We ran HSE on AgPN2 in I-42d and found that its calculated bandgap is 3.40 eV.
When Ga2NP in R3m (-2% uniaxial strain along [1-100]) is calculated with r²SCAN, the density of electronic states g(E) within roughly 0.2 eV on either side of the Fermi level is 0.055 states/eV per atom, the total energy per atom referenced to zero strain is 3.106 meV/atom and the uniaxial stress (tension positive) is -3.275 GPa.
We ran HSE on SrSiO3 in R-3 and found that its calculated E_g^dir is 7.275 eV.
We ran GGA-PBEsol on zirconium titanium nitride (Zr3TiN2) in Amm2 (remark: without LO-TO splitting) and found that its highest-frequency Γ mode without LO–TO splitting is 567 cm⁻¹.